DFT results

## Y2SiSe [R-3m], (11-20) surface, 10.1 Å film
HSE06 hybrid DFT results
theoretical Eg: 0.0 eV

## Fe5Co3B8 [Cm], Mn substituting for Fe (site 2 of 4), 1 in 10
HSE06 hybrid DFT results
density of states N(E) averaged over approximately EF ± 0.4 eV: 0.239 states/eV per atom
spin polarization near the Fermi level: -14.26 %
net spin magnetisation per cell: 28.37 Bohr magnetons
max. atomic spin moment ms: 2.946 Bohr magnetons

## Hf2Au2In(101) surface [P42/mnm], 10.2 Å thick film
vdW-DF-cx results
remark: doubtful: it includes the strain energy of another functional's geometry
surface energy: 1.9 J m⁻²

## Zr2TiNb2N5(110) surface [I4mm], 4.4 Å thick film
HSE06 hybrid DFT results
theoretical Eg: 0.0 eV

## Y2Ni4AlSi3 [P-4m2], neutral missing silicon atom (VSi) (4-fold site), pure-element reservoirs, 30-atom supercell
r2SCAN meta-GGA results
defect formation enthalpy ΔHf: 3.5 eV

## TaPdZn2 [P4/mmm], neutral Zn-on-Ta antisite, 32-atom cell, from the pure elements
MACE-MPA-0 (machine-learned potential) results
defect formation enthalpy ΔHf: 0.2 eV

## Nb2PtPd9 [P4/mmm], neutral missing niobium atom (VNb), supercell of 24 atoms
r2SCAN meta-GGA results
average nearest-neighbor outward relaxation at the defect site: -0.006 angstrom
largest host-atom relaxation distance: 0.221 angstrom

## Sr2Zn3Al4Si [P-4m2]
r²SCAN-L results
density of states N(E) averaged over approximately EF ± 0.4 eV: 0.318 states/eV per atom

## Sr2PdIn2Sn4 [I4/mmm]
r²SCAN+SOC results
density of states N(E) averaged over approximately EF ± 0.4 eV: 0.466 states/eV per atom

## PbO2 [Pnma], zirconium dopant on a lead site (ZrPb), 1 in every 8 substituted
PET-MAD-S 1.6 (machine-learned potential) results
substitutional energy: -8.0 eV

## Nb2MoNi(110) surface [P4/mmm], 9.1 Å thick film
r²SCAN+rVV10 results
vacuum work function: 4.6 eV

## ZrWMo2S8 [P3m1], Bi substituting for Mo (site 2 of 2), 1 in 8
r2SCAN meta-GGA results
density of states N(E) averaged over approximately EF ± 0.4 eV: 0.199 states/eV per atom

## AgIn2SbTe2(010) surface [Cmc21], 11.8 Å thick film
r²SCAN+D4 results
electron affinity: 4.0 eV

## Rb3AuSn4(100) surface [Pmmn], 10.6 Å thick film
MGGAC results
electron affinity: 2.9 eV

## V3Co7 [C2/m]
r2SCAN meta-GGA results
cell length a: 12.74 angstrom
unit-cell edge length b: 3.495 angstrom
unit-cell edge length c: 4.940 angstrom
theoretical density: 8.759 g cm⁻³
⟨dNN⟩: 2.418 angstrom
angle β between the conventional lattice vectors a and c: 102.9 °

## Nb2WCrC2 [P4mm], neutral missing chromium atom (VCr), pure-element reservoirs, 24-atom supercell
r2SCAN meta-GGA results
defect formation enthalpy ΔHf: 2.4 eV

## CrRh4, (110)-oriented film, approx. thickness: 13 Å, orientation: {210} (parent cubic basis), substitution: Cu for outermost Rh
r2SCAN meta-GGA results
total magnetic moment per atom: 0.4 μB/atom

## ZrMoS2Te2 [P3m1]
HSE06 hybrid DFT results
density of states N(E) averaged over approximately EF ± 0.4 eV: 0.206 states/eV per atom

## Ga4SiO8(001) surface [C2/m], 15.1 Å thick film
HSE06 hybrid DFT results
theoretical Eg: 2.9 eV

## K6O2Se [P-31m]
HISS+SOC results
electron effective mass: 0.44 mₑ

## TaIrSi [Pnma], neutral missing iridium atom (VIr), supercell of 24 atoms
HSE06 hybrid DFT results
density of states N(E) averaged over approximately EF ± 0.4 eV: 0.264 states/eV per atom

## YbBO3 [R-3c], aluminum dopant on a boron site (AlB), 1 in every 8 substituted
DSH results
remark: 4f levels left out
theoretical largest Eg near the Fermi energy: 8.502 eV
theoretical HOMO-LUMO gap: 8.502 eV

## VNbMo2O10 [P4mm]
PBEsol+DMFT results
largest long-lived d-shell local moment in the paramagnetic state: 0.637 Bohr magnetons
max. d-shell μ_inst: 1.594 Bohr magnetons

## Ca2NbN3 [C2/c]
PET-OMat-S (machine-learned potential) results
softest optical mode frequency at q = 0 (negative if unstable): -53.99 1/cm

## LiCdBO3 [P-6], In substituting for Cd, 1 in 6
TASK results
remark: doubtful
net spin magnetisation per cell: 0.481 Bohr magnetons
max. atomic spin moment ms: 0.165 Bohr magnetons

## cinnabar CdTe, selenium dopant on a tellurium site (SeTe), 1 in every 12 substituted
DFT (PBEsol) results
cell length a: 4.486 angstrom
unit-cell edge length c: 10.23 angstrom
⟨d⟩ from the doped site to its 4 NNs: 2.688 angstrom
per-atom volume change ΔV/V0: -1.549 %

## Zn2Sn2PAs3 [C2], germanium dopant on a phosphorus site (GeP), 1 in every 4 substituted
HSE06 hybrid DFT results
remark: doubtful: it includes the strain energy of another functional's geometry
substitutional energy: 1.4 eV

## InAu2Bi [Pmmn]
vdW-DF-C09 results
density of states N(E) averaged over approximately EF ± 0.4 eV: 0.383 states/eV per atom

## In3P2As [Pmn21]
HSE06 hybrid DFT results
theoretical smallest direct gap: 0.910 eV

## CaY2HfP4 [P2/m], neutral missing yttrium atom (VY) (site 2 of 2), supercell of 32 atoms
DFT (PBEsol) results
density of states N(E) averaged over approximately EF ± 0.4 eV: 0.376 states/eV per atom

## LaNiO3 [R-3c]
DFT (PBEsol) results
density of states N(E) averaged over approximately EF ± 0.2 eV: 0.390 states/eV per atom

## Cs2La2SSe3 [P3m1], bismuth dopant on a selenium site (BiSe) (site 3 of 3), 1 in every 12 substituted
r2SCAN meta-GGA results
cell length a: 4.452 angstrom
unit-cell edge length c: 16.79 angstrom
⟨d⟩ from the doped site to its 3 NNs: 3.309 angstrom
per-atom volume change ΔV/V0: 1.623 %